When MoSSe (C2/m, #12) is calculated with BLYP (remark: doubtful), the CBM effective mass is 0.58 m₀.

We ran PBE+D3 on Mg4SnSiO8 (F-43m, #216) and found that its CBM effective mass is 0.33 m₀.